When an O atom (neighbours Ga at 1.79 Å (which has 4 O), Ga at 1.88 Å (3 O), Zn at 2.03 Å (6 O); 2.68 Å from the defect) at an O vacancy (charge 0; the missing O was bonded to 1 In and 2 Ga; nearest metals Ga at 1.2 Å, In at 1.9 Å, Ga at 2.1 Å, Ga at 3.3 Å and Zn at 3.4 Å) in a-In–Ga–Zn–O with cation ratio In:Ga:Zn = 2:1:2 is calculated with LAK ΔSCF on r2SCAN geometries (remark: not checked against measurements; a learned potential made the glass; it may ionize in a larger cell), the O 1s BE shift vs. mean O BE of the defect-free film is 0.05 eV. When an O atom (neighbours Ga at 1.87 Å (which has 4 O), Ga at 1.89 Å (4 O), Zn at 1.90 Å (4 O); 2.84 Å from the defect) at an O vacancy holding one H (charge +1; as H on metal; the missing O was bonded to 3 Ga; nearest metals Ga at 1.7 Å, Ga at 2.0 Å, Ga at 2.7 Å, Zn at 3.2 Å and Zn at 3.2 Å) in amorphous ternary oxide containing gallium and zinc in a mole ratio of 1 to 1 is calculated with r2SCAN ΔSCF (remark: not checked against measurements; a learned potential made the glass; without the cell's charged background, about 0.2 eV higher per unit of positive charge), the O 1s BE shift vs. mean O BE of the defect-free film is 0.06 eV. When splitting of chemisorbed SiH2N(CH3)2 into adsorbed SiHN(CH3)2 and a hydrogen adatom on Si-terminated Mo3Si(110) is calculated with harmonic transition-state theory on r2SCAN+rVV10//rev-vdW-DF2 (remark: the same calculation in rev-vdW-DF2 missed its lab check on barriers), the decadic logarithm of the forward rate coefficient in s⁻¹ at 200 °C is 9.0, the decadic logarithm of the forward rate coefficient in s⁻¹ at 300 °C is 9.8 and the decadic logarithm of the forward rate coefficient in s⁻¹ at 400 °C is 10.3. When the aqueous cleavage of the Si-F bond of Si(OSiH3)3-F (a cluster model of fluorinated SiO2) by acid hydrolysis with H3O⁺ (microsolvated by 3 extra waters, 1 mol/L etchant, associative route) is calculated with PBE0-D3(BJ)/SMD//B3LYP-D4 (remark: this method missed its lab check; probably too high, as the hydronium must stay beside the bond), the Gibbs energy of activation at 25 °C taken as the largest increase from the reactants or any preceding minimum is 109.4 kJ/mol and the log₁₀(k_TST/s⁻¹) per bond (25 °C, [etchant] = 1 M) is -6.4. We ran RPBE//rev-vdW-DF2 on the Mo adatom on Si-precovered Mo(110) (14.3 Si/nm²) (slab cell with a surface area of 1.12 nm²) (remark: the same calculation in rev-vdW-DF2 missed its lab check on clean surfaces; the surface itself rearranges) and found that its formation energy referenced to solid Mo is 0.01 eV and its change in adsorption energy relative to the clean surface (positive = weaker binding) is -0.99 eV. We ran PBEsol ΔSCF on r2SCAN+rVV10 geometries on a surface Al atom (bonded to 6 Ni and 4 Al, and to Cl of the adsorbate; 0.1 Å above the adsorbate-free surface's top heavy atom; one of 2 alike) beside intact adsorbed BCl3 on bare (110) face of NiAl (adsorbed at an areal density of 1.08/nm²) (remark: its lab check passed, but had no case like this) and found that its E_B(Al 2p3/2) − E_B(substrate Al 2p3/2) is 0.46 eV. We ran r2SCAN+rVV10//rev-vdW-DF2 on SiCl2SiCl3(ads) → SiCl3(ads) + SiCl2(ads) on TaSi2(10-12) with Si termination (remark: not checked against measurements) and found that its ΔE_r (each adsorbed species calculated separately) is -0.34 eV. We ran r2SCAN+rVV10 on aniline adsorbed on β-phase Si3N4 (0001) facet with areal densities [Cl] = 6.0 nm⁻² and [NH] = 6.0 nm⁻² (in-plane cell area 1.50 nm²) (remark: not checked against measurements) and found that its E_ads of the molecule (negative = bound) is -0.41 eV. We ran harmonic transition-state theory on r2SCAN+rVV10//rev-vdW-DF2 on the dissociation of adsorbed NH3 into adsorbed NH2 and H on O-precovered Ru(10-15) (8.9 O atoms per nm²) (slab cell with a surface area of 1.35 nm²) (remark: the same calculation in rev-vdW-DF2 missed its lab check on clean surfaces' barriers; the layer rearranges into a higher form than its reference, and a lower one may exist; the barrier may be too high, as the path starts above the reactants' lowest state; the search may have missed a lower arrangement of the layer) and found that its decadic logarithm of the forward rate coefficient in s⁻¹ at 200 °C is -6.5, its decadic logarithm of the forward rate coefficient in s⁻¹ at 300 °C is -3.1, its decadic logarithm of the forward rate coefficient in s⁻¹ at 400 °C is -0.7 and its log10 of the reverse rate constant in s⁻¹ at 300 °C, per site at unit coverages is 3.0. We ran rev-vdW-DF2 on r2SCAN+rVV10 geometries on one CH4 molecule in porous OSG (SiCOH) with CH3/Si = 2/3 (Si27C18O45H54 cell) (energetically preferred site in one glass model, centered 2.55 Å from the nearest atom of the unperturbed network, closest approach H–H at 2.34 Å) (remark: not checked against measurements; the glass is a bond-switching model) and found that its solution energy E_sol (gas-phase reference, negative = bound) is -0.19 eV. When an O atom (bonded to 3 In and 1 Zn; 3.94 Å from the defect) at interstitial H (charge -1; as H on metal; nearest metals In at 1.8 Å, Zn at 1.9 Å, Zn at 1.9 Å, Zn at 2.3 Å and Ga at 3.2 Å) in a-In–Ga–Zn–O with cation ratio In:Ga:Zn = 2:1:1 is calculated with LAK on r2SCAN geometries (remark: such values missed their lab check; a learned potential made the glass; usually not the lowest form at this charge), the electric quadrupole coupling constant C_Q of the O-17 nucleus is -1.19 MHz. When the gas-phase dissociative electron attachment e⁻ + Nb(NtBu)(OH)3 → Nb(OH)3 + NtBu⁻ is calculated with ωB97M-V//ωB97X-D3(BJ) (remark: not checked against measurements; far from the other functionals; a ground state's spin is unsure), the thermodynamic threshold energy at 0 K is 5.20 eV. We ran r2SCAN+rVV10 on the reaction SiH4(g) → SiH3* + H* (dissociative adsorption) at two neighbouring atoms of a step's edge (bare Si and bare Si) on otherwise H-covered 4H-SiC(000-1) with bilayer steps (2.62 nm² cell) and found that its Si-Si bond length of the newly formed bond in the product is 2.38 Å and its H-Si bond length of the newly formed bond in the product is 1.49 Å. When Heusler Ni2VAl (r2SCAN lattice parameters and atomic positions) is calculated with r2SCAN + Boltzmann transport with a constant mean free path (remark: this method missed its lab check; the lattice has imaginary phonons at 295 K in one or more functionals), the apparent carrier concentration from the magnitude of the mean Hall coefficient at 295 K is 2.73 ×10²² cm⁻³ and the Hall-effect mobility at 295 K per nm of carrier mean free path is 2.05 cm² V⁻¹ s⁻¹. We ran transition-state theory on r2SCAN+rVV10 on the reaction MoCl5 → MoCl4* + Cl* at a full inhibitor layer of CF3COOH (bound by CF3COOH → C2O2F3* + ½ H2; 5.6 per nm²) on bare (100) face of TiN (supercell area 1.78 nm², p_gas = 10 Pa) (remark: not checked against measurements; from a constrained structure, not a true saddle; the final products' energy is unknown; with estimated vibrations) and found that its log10 of the net rate per site in s⁻¹ at 250 °C, ignoring competing reactions is -21.9, its log10 of the net rate per site in s⁻¹ at 400 °C, ignoring competing reactions is -17.6 and its log10 of the net rate per site in s⁻¹ at 550 °C, ignoring competing reactions is -14.7. When N on O's site in amorphous Ga2O3 (at an O site originally bonded to Ga at 1.81 Å, Ga at 1.89 Å, Ga at 1.90 Å, Fermi level at the conduction band minimum, against ½N2 and ½O2) is calculated with DD-PBE0 (remark: a learned potential made the glass; not checked against measurements, and a related check on crystals missed; one site in one model), the formation energy at charge +1 is 6.65 eV and the formation energy at charge -1 is 2.81 eV. We ran DD-RSH-CAM on hafnium substituting for germanium in cristobalite-like GeSe2 (space group I-42d, No. 122) (remark: a charge may not be stable; a further charge may be stable) and found that its maximum stable charge state is 2 e. When hcp Ca (r2SCAN lattice parameters and atomic positions) is calculated with GGA-PBEsol, the Fermi velocity averaged over the Fermi surface is 4.67 ×10⁵ m/s. When non-polar orthorhombic (Pbcn) HfO2 with Ti on 9.38% of the cation sites (stress-free, one quasi-random Hf29Ti3O64 cell) is calculated with DFT-LDA (remark: not checked against measurements), the short lattice constant of the pseudocubic cell is 4.854 Å, the second-longest pseudocubic lattice parameter is 5.113 Å and the longest pseudocubic lattice constant is 5.615 Å. When a 3-layer stack of BN in Ab Ca Ab stacking (site order bottom to top, uppercase = anion, E_ext = D/ε0 along +z (up), fixed ions, ΔV = V_vac(top) − V_vac(bottom), bare E_ext drop excluded) is calculated with r2SCAN+rVV10 (remark: not checked against measurements), the dipole potential step at E_ext = -2 V/nm is -1235.0 mV, the dipole potential step at E_ext = -1 V/nm is -617.5 mV, the dipole potential step at E_ext = -0.4 V/nm is -247.0 mV, the dipole potential step at E_ext = 0 V/nm is 0.0 mV, the dipole potential step at E_ext = 0.4 V/nm is 247.1 mV and the dipole potential step at E_ext = 1 V/nm is 617.5 mV. We ran LAK on r2SCAN geometries on a Ga atom (neighbours O at 1.81, 1.85, 1.86 and 1.86 Å; nearest metal Ga at 3.15 Å; 3.82 Å from the defect) at an O vacancy (charge +2; the missing O was bonded to 3 In and 1 Ga; nearest metals In at 2.4 Å, In at 2.4 Å, In at 2.7 Å, Ga at 3.0 Å and Ga at 3.5 Å) in amorphous In-Ga oxide (In:Ga = 3:1) (remark: such values missed their lab check; a learned potential made the glass; includes a lasting rearrangement of the glass) and found that its ⁷¹Ga quadrupolar coupling constant C_Q is -10.4 MHz and its η_Q is 0.73. We ran r2SCAN+rVV10 on (cyclopentadienyl)tris(dimethylamido)hafnium adsorbed on bare Cu(111) (0.88 nm² cell) (remark: crowded by its periodic images) and found that its supercell dipole moment change due to adsorption, positive when the positive end points to the vacuum is 0.93 e Å, its ΔΦ is -1.90 eV, its zero-point correction to the adsorption energy, ΔE_ZPE is 0.03 eV and its ΔS_ads (harmonic, 250 °C, 1 bar) is -258 J/(mol K). We ran GGA-PBEsol on the band of the antisymmetric Mg-F stretch of F bonded to three Mg (mixed with the motion of the slab's own bonds; 15 modes per cell) on fluorinated MgO(111), with 13.1 bridging F per nm² (0.9 nm² cell) (remark: such values missed their lab check in r2SCAN+rVV10) and found that its intensity-weighted mean harmonic frequency is 400 cm-1. We ran PBE0-D3(BJ)//ωB97X-D3(BJ) on gaseous Li(dmae) (name: (2-dimethylaminoethoxo)lithium) (remark: not checked against measurements) and found that its VIE is 7.51 eV and its adiabatic ionization energy is 7.16 eV. When the carbon interstitial in zinc blende Si0.5Ge0.5 (an ordered alloy, charge +1, C2v symmetry, local vibrational mode: the highest of 4) is calculated with RPBE at r2SCAN's lattice, the harmonic frequency calculated in the 64-atom host supercell with one k-point is 909 cm-1. When O vacancy decorated with 2 H atoms near the (001) interface of monoclinic HfO2 on amorphous SiO2 (0.5 Å inside the m-HfO2 layer, measured from interface 2) is calculated with r2SCAN meta-GGA (remark: one site in one model; includes a wider rearrangement of the stack; the passivant doesn't stay bonded at the defect; a nearby site is lower; a lower state of another sort isn't counted; not checked against measurements), the binding energy (positive if bound) relative to 2 separate atoms of interstitial H 3.2 Å into the amorphous SiO2 (Fermi level at the VBM of monoclinic HfO2) is -1.62 eV. We ran harmonic transition-state theory on rev-vdW-DF2 on the reaction Cu(acac)2* → Cu(CH3C(O)CHC(CH2)O)(acac)* + H* on Al-terminated θ-CuAl2(001) precovered with 2.7 C2H5 per nm² (1.83 nm² cell, acac: acetylacetonate) (remark: this method missed its lab check on clean surfaces' barriers; the surface itself rearranges; a bond is so stretched that an adsorbate may be little more than its pieces; it may split as it lands; may be too fast, as any rise to the separated fragments isn't counted) and found that its decadic logarithm of the forward rate coefficient in s⁻¹ at 200 °C is 5.1, its decadic logarithm of the forward rate coefficient in s⁻¹ at 300 °C is 6.5 and its decadic logarithm of the forward rate coefficient in s⁻¹ at 400 °C is 7.4. We ran r2SCAN+rVV10 on a free-standing (100) film of 8 cation layers cut from tetragonal (P42/nmc) ZrO2 (indexed on a 3.6 × 3.6 × 5.2 Å cell, with 3 HF taken up on each face per 37 Å² cell) (remark: not checked against measurements; it may have no barrier to the lower form; sensitive to the arrangement of H; only metastable) and found that its average cation–OH bond length for OH coordinated to 3 cations on the higher-vacuum-level face is 2.31 Å, its average Bader charge of OH bridging 3 cations on the termination with the higher vacuum level is -0.69 e, its average cation–H2O bond length for H2O coordinated to 1 cation on the higher-vacuum-level face is 2.34 Å and its atoms-in-molecules (AIM) charge averaged over H2O species bonded to 1 cation on the face with the higher-lying vacuum level is 0.04 e. When an isolated system of one neutral silicon atom and one neutral vanadium atom (spin-polarized (unrestricted), lowest state found) is calculated with scalar-relativistic r2SCAN, the spin-squared expectation value ⟨S²⟩ at 0.45 Å is 0.76, the spin-squared expectation value ⟨S²⟩ at 0.5 Å is 0.76, the spin-squared expectation value ⟨S²⟩ at 0.6 Å is 0.76, the spin-squared expectation value ⟨S²⟩ at 0.7 Å is 3.76, the spin-squared expectation value ⟨S²⟩ at 0.8 Å is 4.03 and the spin-squared expectation value ⟨S²⟩ at 0.9 Å is 3.81. When a surface Si atom (bonded to 3 Co and Si, and to N of the adsorbate; 0.1 Å above the adsorbate-free surface's top heavy atom; one of 2 alike) beside intact adsorbed ZrCp(NMe2)3 on adsorbate-free (111) surface of CoSi2 with Si/Co/Si as its top three atomic layers (adsorbed at an areal density of 0.91/nm²) is calculated with r2SCAN+rVV10, the shortest Si-Co bond distance is 2.26 Å, the largest bonded Si–Co distance is 2.31 Å, the Si–Si bond length is 2.60 Å and the Si–N bond length to the adsorbate is 1.87 Å. When a surface Ru atom (bonded to 6 Al and 4 Ru, and to C and Al of the adsorbate; 0.2 Å above the adsorbate-free surface's top heavy atom) beside intact adsorbed AlEt3 on bare RuAl(110) (coverage 1.00 per nm²) is calculated with RPBE ΔSCF on r2SCAN+rVV10 geometries (remark: its lab check passed, but had no case like this; its calibration, in a metal, may not carry over), the E_B(Ru 3d5/2) (E_F = 0, calibrated to one experimental line) is 278.95 eV. We ran r2SCAN+rVV10 on copper substituting for tungsten in 2H-WSe2 (space group P63/mmc, No. 194) and found that its Q_Bader(Cu), q = +1 is 0.50 e, its Q_Bader(Cu), q = 0 is 0.48 e, its Q_Bader(Cu), q = -1 is 0.49 e and its Q_Bader(Cu), q = -2 is 0.49 e.